First-principles data

With DFT-PBEsol, we obtain for O at the Σ17 (530)[001] symmetric tilt boundary in bcc Mo (one solute per 0.87 nm² of boundary area) (remark: only its sign in r2SCAN was checked against measurements) a solute-induced change in the work of separation per solute atom in the Rice-Wang model, lowest-energy site on either fracture surface (negative = embrittling) of -2.23 eV.